DFT results

## In-Ga-Zn oxide (amorphous, 3:2:1 metal atomic ratio), O atom (neighbours Ga at 1.82 Å (which has 4 O), In at 2.11 Å (6 O), In at 2.21 Å (4 O); 2.77 Å from the defect) at interstitial H (charge -1; as H on metal; nearest metals In at 1.7 Å, Zn at 2.8 Å, In at 3.1 Å, Ga at 3.2 Å and Ga at 3.2 Å)
LAK ΔSCF on r2SCAN geometries results
remark: not checked against measurements; a learned potential made the glass; usually not the lowest form at this charge; without the cell's charged background, about 0.2 eV higher per unit of positive charge
O 1s core-level binding energy shift relative to the O average in the defect-free film: -0.53 eV

## monoclinic HfO2 (space group P21/c), P on O's site, charge +2, spin 1/2, on the O site with 3 Hf at a mean 2.08 Å, about C1 symmetry, nucleus: Hf with 6 O at 2.04 to 2.20 Å and 1 P at 2.50 Å, 2.5 Å from the atom with the most spin
PBEsol on HSE06 geometries results
remark: this charge is never the stable one
spin density integrated over the atom's Voronoi cell: 0.050 electrons

## InGaZnO4 (amorphous, low density, 4.75 g/cm³), O atom (bonded to 2 Ga and 1 Zn; 3.78 Å from the defect) at an O vacancy (charge 0; the missing O was bonded to 1 In, 1 Ga and 1 Zn; nearest metals Ga at 1.5 Å, In at 1.9 Å, Zn at 2.2 Å, Ga at 3.3 Å and Ga at 3.4 Å)
LAK on r2SCAN geometries results
remark: such values missed their lab check; a learned potential made the glass
¹⁷O NMR quadrupolar coupling parameter C_Q: 3.92 MHz

## dehydrated amorphous SiO2 surface exposing strained silicon atoms and bearing 1.4 free OH groups per square nanometer, surface O atom (bonded to 3 Si; 3.6 Å below the adsorbate-free surface's top heavy atom) beside intact adsorbed BF3, at a coverage of 0.69/nm²
r2SCAN on r2SCAN+rVV10 geometries results
remark: one small patch, and a learned potential made the glass; the surface is metastable, as it has a lower form; at best metastable, as a reacted form is lower
ground-state QTAIM charge of O: -1.67 e
q_Bader(O) with the core hole (hole charge included): -0.99 e